First-principles data

| compound | space group | functional | bulk modulus [GPa] |
|---|---|---|---|
| Ni16GaSi31 | I-43m | DFT (LDA) | 166 |